Relaxed structures from a DFT study of SiH3SiH2 adsorbed on Si-terminated tetragonal WSi2(112) precovered with 9.6 CO per nm²

They can include metastable forms and reference structures, such as a clean host or a free molecule. Learned potentials proposed many of the starting structures, and made any amorphous part.

A slab (C12H5O12Si62W24), relaxed in rev-vdW-DF2 with the first 48 atoms held:
115
Lattice="12.8777 0 0 -3.2607 9.6582 0 0 0 27.5" pbc="T T F"
Si 3.079 3.092 6
Si 9.518 3.092 6
Si -0.154 6.311 6
Si 6.285 6.311 6
Si 3.051 9.531 6
Si 9.49 9.531 6
Si 5.51 2.3 6.67
Si 11.949 2.3 6.67
Si 2.276 5.519 6.67
Si 8.715 5.519 6.67
Si -0.957 8.739 6.67
Si 5.482 8.739 6.67
W 1.479 1.485 7.322
W 7.918 1.485 7.322
W 4.685 4.705 7.322
W 11.124 4.705 7.322
W 1.451 7.924 7.322
W 7.89 7.924 7.322
Si 3.887 0.671 7.973
Si 10.326 0.671 7.973
Si 0.654 3.89 7.973
Si 7.093 3.89 7.973
Si 3.86 7.109 7.973
Si 10.299 7.109 7.973
Si 3.085 3.098 8.643
Si 9.524 3.098 8.643
Si -0.148 6.317 8.643
Si 6.29 6.317 8.643
Si 3.057 9.537 8.643
Si 9.496 9.537 8.643
W 5.493 2.283 9.294
W 11.932 2.283 9.294
W 2.26 5.503 9.294
W 8.699 5.503 9.294
W -0.973 8.722 9.294
W 5.465 8.722 9.294
Si 1.462 1.468 9.946
Si 7.901 1.468 9.946
Si 4.668 4.688 9.946
Si 11.107 4.688 9.946
Si 1.435 7.907 9.946
Si 7.874 7.907 9.946
Si 3.893 0.676 10.616
Si 10.332 0.676 10.616
Si 0.66 3.896 10.616
Si 7.099 3.896 10.616
Si 3.866 7.115 10.616
Si 10.304 7.115 10.616
W 9.522 3.097 11.279
W 6.281 6.317 11.329
W 3.024 9.517 11.303
W 9.508 9.526 11.253
W 3.079 3.09 11.379
W -0.172 6.292 11.354
Si 8.783 5.447 11.836
Si 5.508 2.306 11.938
Si 11.936 2.29 11.94
Si 2.278 5.487 11.882
Si -1.018 8.703 11.915
Si 5.437 8.726 12.05
Si 7.84 8.112 12.446
Si 1.393 7.904 12.607
Si 1.4 1.468 12.713
Si 11.081 4.713 12.743
Si 7.92 1.415 12.82
Si 4.74 4.766 12.769
W 10.407 0.76 13.182
W 7.134 3.902 13.197
W 3.921 0.685 13.322
W 3.811 7.115 13.347
W 10.175 7.128 13.263
W 0.644 3.88 13.39
Si 7.559 6.253 13.806
Si 2.928 9.393 13.822
Si 9.461 3.08 13.865
Si 3.016 3.073 13.958
Si -0.169 6.366 13.971
Si 9.202 9.313 14.276
Si -1.264 9.011 14.387
Si 5.751 2.287 14.534
Si 2.144 5.662 14.495
Si 11.904 2.143 14.665
C 7.058 0.971 14.845
Si 5.854 7.474 14.905
C 7.331 4.079 15.189
C 9.908 6.52 15.151
C 3.435 7.735 15.215
C 3.993 0.598 15.328
C 0.395 3.785 15.378
Si 9.551 0.1 15.512
C 4.423 3.322 15.456
C 10.586 3.251 15.575
C -0.453 7.718 15.596
C -0.01 0.864 15.833
O 8.003 0.858 15.799
O 9.761 6.244 16.272
O 3.19 8.064 16.327
O 7.415 4.178 16.352
C 2.237 5.577 16.376
O 4.075 0.562 16.491
O 4.31 3.894 16.5
O 0.374 3.846 16.55
C 5.65 6.614 16.594
O 10.283 3.609 16.661
O -0.284 7.42 16.729
O 0.69 0.959 16.799
O 2.292 5.711 17.511
O 5.557 6.335 17.699
Si 10.287 0.134 17.779
H 10.75 1.509 18.133
H 9.922 8.362 18.101
H 8.065 6.843 18.535
H 5.71 9.557 18.461
Si 8.558 8.241 18.677
H 8.6 8.59 20.129

A slab (C12H5O12Si62W24), relaxed in rev-vdW-DF2 with the first 48 atoms held:
115
Lattice="12.8777 0 0 -3.2607 9.6582 0 0 0 27.5" pbc="T T F"
Si 3.079 3.092 6
Si 9.518 3.092 6
Si -0.154 6.311 6
Si 6.285 6.311 6
Si 3.051 9.531 6
Si 9.49 9.531 6
Si 5.51 2.3 6.67
Si 11.949 2.3 6.67
Si 2.276 5.519 6.67
Si 8.715 5.519 6.67
Si -0.957 8.739 6.67
Si 5.482 8.739 6.67
W 1.479 1.485 7.322
W 7.918 1.485 7.322
W 4.685 4.705 7.322
W 11.124 4.705 7.322
W 1.451 7.924 7.322
W 7.89 7.924 7.322
Si 3.887 0.671 7.973
Si 10.326 0.671 7.973
Si 0.654 3.89 7.973
Si 7.093 3.89 7.973
Si 3.86 7.109 7.973
Si 10.299 7.109 7.973
Si 3.085 3.098 8.643
Si 9.524 3.098 8.643
Si -0.148 6.317 8.643
Si 6.29 6.317 8.643
Si 3.057 9.537 8.643
Si 9.496 9.537 8.643
W 5.493 2.283 9.294
W 11.932 2.283 9.294
W 2.26 5.503 9.294
W 8.699 5.503 9.294
W -0.973 8.722 9.294
W 5.465 8.722 9.294
Si 1.462 1.468 9.946
Si 7.901 1.468 9.946
Si 4.668 4.688 9.946
Si 11.107 4.688 9.946
Si 1.435 7.907 9.946
Si 7.874 7.907 9.946
Si 3.893 0.676 10.616
Si 10.332 0.676 10.616
Si 0.66 3.896 10.616
Si 7.099 3.896 10.616
Si 3.866 7.115 10.616
Si 10.304 7.115 10.616
W 9.508 9.527 11.25
W 9.522 3.095 11.279
W 6.281 6.317 11.329
W 3.024 9.517 11.302
W 3.078 3.09 11.379
W -0.172 6.293 11.355
Si 8.782 5.446 11.835
Si 5.507 2.306 11.938
Si 11.935 2.289 11.941
Si 2.279 5.488 11.882
Si -1.02 8.703 11.917
Si 5.438 8.726 12.05
Si 7.842 8.112 12.445
Si 1.393 7.905 12.606
Si 1.4 1.471 12.708
Si 11.08 4.712 12.742
Si 7.921 1.415 12.819
Si 4.741 4.766 12.769
W 10.409 0.758 13.184
W 7.135 3.901 13.196
W 3.92 0.686 13.321
W 3.811 7.116 13.344
W 10.171 7.127 13.262
W 0.641 3.882 13.392
Si 7.563 6.252 13.806
Si 2.928 9.394 13.821
Si 9.463 3.081 13.866
Si 3.013 3.073 13.96
Si -0.164 6.372 13.972
Si 9.189 9.3 14.302
Si -1.277 9.02 14.384
Si 5.75 2.287 14.534
Si 2.147 5.66 14.496
Si 11.914 2.14 14.661
C 7.057 0.97 14.847
Si 5.854 7.472 14.9
C 9.932 6.484 15.141
C 7.33 4.08 15.188
C 3.432 7.734 15.212
C 3.991 0.596 15.327
C 0.379 3.801 15.378
Si 9.549 0.096 15.513
C 4.422 3.32 15.457
C 10.583 3.222 15.583
C -0.458 7.722 15.587
C -0.01 0.866 15.844
O 8.002 0.856 15.8
O 9.802 6.182 16.257
O 3.187 8.063 16.324
O 7.412 4.18 16.351
C 2.24 5.573 16.376
O 4.072 0.56 16.489
O 4.308 3.887 16.503
O 0.351 3.868 16.55
C 5.647 6.613 16.589
O 10.266 3.546 16.677
O -0.284 7.429 16.721
O 0.683 0.973 16.813
O 2.295 5.709 17.512
O 5.549 6.335 17.694
Si 10.289 0.107 17.779
H 9.921 8.337 18.015
H 10.755 1.474 18.155
H 8.082 6.809 18.497
H 5.714 9.516 18.461
Si 8.576 8.207 18.633
H 8.661 8.55 20.085

A slab (C12H5O12Si62W24), relaxed in rev-vdW-DF2 with the first 48 atoms held:
115
Lattice="12.8777 0 0 -3.2607 9.6582 0 0 0 27.5" pbc="T T F"
Si 3.079 3.092 6
Si 9.518 3.092 6
Si -0.154 6.311 6
Si 6.285 6.311 6
Si 3.051 9.531 6
Si 9.49 9.531 6
Si 5.51 2.3 6.67
Si 11.949 2.3 6.67
Si 2.276 5.519 6.67
Si 8.715 5.519 6.67
Si -0.957 8.739 6.67
Si 5.482 8.739 6.67
W 1.479 1.485 7.322
W 7.918 1.485 7.322
W 4.685 4.705 7.322
W 11.124 4.705 7.322
W 1.451 7.924 7.322
W 7.89 7.924 7.322
Si 3.887 0.671 7.973
Si 10.326 0.671 7.973
Si 0.654 3.89 7.973
Si 7.093 3.89 7.973
Si 3.86 7.109 7.973
Si 10.299 7.109 7.973
Si 3.085 3.098 8.643
Si 9.524 3.098 8.643
Si -0.148 6.317 8.643
Si 6.29 6.317 8.643
Si 3.057 9.537 8.643
Si 9.496 9.537 8.643
W 5.493 2.283 9.294
W 11.932 2.283 9.294
W 2.26 5.503 9.294
W 8.699 5.503 9.294
W -0.973 8.722 9.294
W 5.465 8.722 9.294
Si 1.462 1.468 9.946
Si 7.901 1.468 9.946
Si 4.668 4.688 9.946
Si 11.107 4.688 9.946
Si 1.435 7.907 9.946
Si 7.874 7.907 9.946
Si 3.893 0.676 10.616
Si 10.332 0.676 10.616
Si 0.66 3.896 10.616
Si 7.099 3.896 10.616
Si 3.866 7.115 10.616
Si 10.304 7.115 10.616
W 3.084 3.091 11.314
W 9.49 3.118 11.337
W -0.175 6.301 11.335
W 6.286 6.312 11.279
W 3.031 9.497 11.324
W 9.523 9.516 11.33
Si 5.589 2.221 11.86
Si 11.934 2.297 11.95
Si 2.212 5.507 11.947
Si -0.975 8.717 11.941
Si 8.689 5.499 11.973
Si 5.457 8.743 11.958
Si 4.668 4.859 12.437
Si 1.505 1.51 12.615
Si 7.918 1.492 12.712
Si 11.075 4.688 12.703
Si 1.472 7.916 12.688
Si 7.854 7.913 12.712
W 10.347 0.689 13.122
W 3.897 0.69 13.299
W 7.036 3.934 13.271
W 3.86 7.117 13.3
W 0.645 3.892 13.408
W 10.297 7.141 13.389
Si 4.408 3.063 13.841
Si -0.17 6.326 13.85
Si 6.22 6.339 13.822
Si 9.502 2.967 13.94
Si 3.166 9.524 13.896
Si 9.428 9.526 13.876
Si 2.829 4.874 14.432
Si 12.008 2.015 14.681
Si 8.485 5.755 14.695
Si -0.998 8.978 14.663
Si 6.088 8.74 14.759
Si 2.115 2.333 14.978
C 4.6 0.614 15.198
C 6.782 3.381 15.201
C 0.126 4.426 15.278
C 3.656 7.085 15.318
C 10.389 7.038 15.403
C 0.178 7.627 15.429
C 9.553 4.31 15.47
C 7.835 0.067 15.557
C 1.796 0.646 16.046
C 2.882 3.879 16.152
O 4.815 0.649 16.347
O 6.619 3.115 16.317
C 7.576 6.474 16.32
O -0.106 4.681 16.395
O 0.787 7.415 16.423
C 6.765 7.88 16.412
O 3.625 7.09 16.48
O 7.603 0.524 16.612
O 9.939 4.103 16.581
O 10.479 7.017 16.568
H 11.989 0.131 16.917
H 10.047 1.514 17.001
Si 11.54 1.561 16.98
O 1.641 0.53 17.227
O 3.315 3.954 17.251
O 7.478 5.742 17.271
O 6.498 8.286 17.51
H 1.009 3.079 18.533
Si -0.4 2.699 18.813
H -1.229 3.897 19.112
H -0.453 1.729 19.945

A slab (C12H5O12Si62W24), relaxed in rev-vdW-DF2 with the first 48 atoms held:
115
Lattice="12.8777 0 0 -3.2607 9.6582 0 0 0 27.5" pbc="T T F"
Si 3.079 3.092 6
Si 9.518 3.092 6
Si -0.154 6.311 6
Si 6.285 6.311 6
Si 3.051 9.531 6
Si 9.49 9.531 6
Si 5.51 2.3 6.67
Si 11.949 2.3 6.67
Si 2.276 5.519 6.67
Si 8.715 5.519 6.67
Si -0.957 8.739 6.67
Si 5.482 8.739 6.67
W 1.479 1.485 7.322
W 7.918 1.485 7.322
W 4.685 4.705 7.322
W 11.124 4.705 7.322
W 1.451 7.924 7.322
W 7.89 7.924 7.322
Si 3.887 0.671 7.973
Si 10.326 0.671 7.973
Si 0.654 3.89 7.973
Si 7.093 3.89 7.973
Si 3.86 7.109 7.973
Si 10.299 7.109 7.973
Si 3.085 3.098 8.643
Si 9.524 3.098 8.643
Si -0.148 6.317 8.643
Si 6.29 6.317 8.643
Si 3.057 9.537 8.643
Si 9.496 9.537 8.643
W 5.493 2.283 9.294
W 11.932 2.283 9.294
W 2.26 5.503 9.294
W 8.699 5.503 9.294
W -0.973 8.722 9.294
W 5.465 8.722 9.294
Si 1.462 1.468 9.946
Si 7.901 1.468 9.946
Si 4.668 4.688 9.946
Si 11.107 4.688 9.946
Si 1.435 7.907 9.946
Si 7.874 7.907 9.946
Si 3.893 0.676 10.616
Si 10.332 0.676 10.616
Si 0.66 3.896 10.616
Si 7.099 3.896 10.616
Si 3.866 7.115 10.616
Si 10.304 7.115 10.616
W 9.504 9.524 11.241
W 9.533 3.078 11.289
W 6.269 6.301 11.32
W 3.02 9.546 11.271
W 3.081 3.108 11.43
W -0.17 6.284 11.355
Si 8.773 5.43 11.842
Si 5.501 2.308 11.949
Si 2.271 5.518 11.884
Si -1.026 8.705 11.922
Si 11.931 2.278 11.966
Si 5.446 8.703 12.035
Si 7.852 8.099 12.451
Si 1.402 1.483 12.626
Si 1.361 7.937 12.627
Si 8.001 1.433 12.67
Si 11.069 4.681 12.748
Si 4.8 4.704 12.819
W 10.418 0.718 13.214
W 7.181 3.832 13.225
W 3.904 0.667 13.312
W 10.185 7.103 13.254
W 3.73 7.245 13.307
W 0.646 3.927 13.467
Si 2.975 9.56 13.743
Si 7.562 6.237 13.808
Si 9.506 3.044 13.914
Si -0.235 6.376 13.919
Si 2.888 2.892 14.064
Si -1.339 9.04 14.387
C 4.207 5.431 14.484
Si 2.316 5.564 14.524
Si 9.116 9.197 14.453
Si 5.638 2.384 14.627
Si 11.98 2.081 14.688
C 7.016 1.118 14.912
Si 5.741 7.272 14.969
C 9.994 6.359 15.102
C 3.384 7.941 15.148
C 7.328 4.087 15.225
C 4.101 0.42 15.294
C 0.404 3.859 15.461
Si 6.217 9.638 15.516
C 4.088 3.087 15.639
O 5.078 5.747 15.55
C -0.495 7.701 15.566
C 10.619 3.1 15.652
O 7.962 0.933 15.789
C -0.062 0.771 15.961
O 9.912 5.969 16.194
O 3.213 8.2 16.292
O 4.219 0.304 16.448
O 7.447 4.159 16.383
C 2.258 5.762 16.441
O 0.357 3.91 16.63
O -0.37 7.371 16.696
O 3.865 3.322 16.789
O 10.28 3.334 16.76
O 0.537 0.874 16.989
O 2.344 5.819 17.57
H 7.462 6.556 17.691
Si 6.825 9.639 17.809
H 9.485 7.894 17.992
H 10.742 1.236 18.273
Si 8.058 7.737 18.388
H 5.462 9.542 18.426
H 7.967 7.524 19.863

A slab (C12O12Si60W24), relaxed in rev-vdW-DF2 with the first 48 atoms held:
108
Lattice="12.8777 0 0 -3.2607 9.6582 0 0 0 27.5" pbc="T T F"
Si 3.079 3.092 6
Si 9.518 3.092 6
Si -0.154 6.311 6
Si 6.285 6.311 6
Si 3.051 9.531 6
Si 9.49 9.531 6
Si 5.51 2.3 6.67
Si 11.949 2.3 6.67
Si 2.276 5.519 6.67
Si 8.715 5.519 6.67
Si -0.957 8.739 6.67
Si 5.482 8.739 6.67
W 1.479 1.485 7.322
W 7.918 1.485 7.322
W 4.685 4.705 7.322
W 11.124 4.705 7.322
W 1.451 7.924 7.322
W 7.89 7.924 7.322
Si 3.887 0.671 7.973
Si 10.326 0.671 7.973
Si 0.654 3.89 7.973
Si 7.093 3.89 7.973
Si 3.86 7.109 7.973
Si 10.299 7.109 7.973
Si 3.085 3.098 8.643
Si 9.524 3.098 8.643
Si -0.148 6.317 8.643
Si 6.29 6.317 8.643
Si 3.057 9.537 8.643
Si 9.496 9.537 8.643
W 5.493 2.283 9.294
W 11.932 2.283 9.294
W 2.26 5.503 9.294
W 8.699 5.503 9.294
W -0.973 8.722 9.294
W 5.465 8.722 9.294
Si 1.462 1.468 9.946
Si 7.901 1.468 9.946
Si 4.668 4.688 9.946
Si 11.107 4.688 9.946
Si 1.435 7.907 9.946
Si 7.874 7.907 9.946
Si 3.893 0.676 10.616
Si 10.332 0.676 10.616
Si 0.66 3.896 10.616
Si 7.099 3.896 10.616
Si 3.866 7.115 10.616
Si 10.304 7.115 10.616
W 3.105 3.087 11.335
W 9.494 3.09 11.268
W -0.181 6.314 11.345
W 6.278 6.309 11.335
W 3.021 9.511 11.31
W 9.511 9.513 11.283
Si 8.818 5.422 11.84
Si 5.516 2.304 11.937
Si 2.281 5.488 11.886
Si -1.006 8.706 11.92
Si 11.912 2.318 12.011
Si 5.418 8.713 12.045
Si 7.815 8.109 12.471
Si 1.385 7.915 12.62
Si 1.411 1.479 12.67
Si 7.912 1.453 12.733
Si 11.111 4.664 12.837
Si 4.764 4.774 12.755
W 10.313 0.739 13.135
W 0.731 3.9 13.247
W 7.163 3.871 13.226
W 3.914 0.707 13.313
W 10.199 7.123 13.273
W 3.784 7.105 13.383
Si 7.614 6.224 13.8
Si 3.089 3.116 13.864
Si 9.561 3.087 13.92
Si 2.928 9.416 13.871
Si -0.254 6.306 13.964
Si 9.311 9.468 14.015
Si -1.233 9.011 14.416
Si 2.04 5.66 14.453
Si 5.748 2.289 14.594
Si 5.834 7.329 14.917
C 6.834 0.881 15.138
C 0.679 3.122 15.103
C 7.399 4.039 15.209
C 9.771 6.742 15.206
C 3.821 0.757 15.321
C 3.397 7.565 15.284
Si 6.043 9.619 15.293
C 4.431 3.477 15.356
Si 11.083 1.391 15.495
C -0.432 7.769 15.642
O 7.928 0.793 15.916
C 10.447 3.166 15.906
C 12.38 0.171 16.158
O 0.808 2.735 16.2
O 4.309 4.2 16.311
C 1.871 5.442 16.308
O 9.528 6.595 16.335
O 7.497 4.145 16.372
O 3.139 7.801 16.414
O 3.797 0.806 16.487
O 10.675 4.071 16.627
C 5.811 6.668 16.701
O -0.263 7.474 16.77
O -3.077 9.483 17.056
O 1.656 5.262 17.418
O 5.925 6.436 17.814
